[PBEsol] AsPTe2S4 [P1], 2 + 2 superlattice: P–neighbour distance averaged over the 3 closest atoms = 2.143 Å